Calculated properties

| formula | symmetry | system | theory | surface energy σ [J m⁻²] |
|---|---|---|---|---|
| Cd1 Hg1 Te2 | I-42d | (102) facet | r2SCAN+rVV10 | 0.31 |
| Cr1 P4 Si2 | R3m | (0001) facet | r2SCAN | 0.04 |